## an O vacancy with added N near the interface of HfO2/SiO2 on Si(001), 0.1 Å into the amorphous SiO2 from interface 1, the upper (001) face of Si against SiO2
HISS results
remark: one site in one model; the same calculation in HSE06 missed its lab check
transition level above valence band of Si (+1/0): 0.51 eV
transition level above valence band of Si (0/-1): 0.55 eV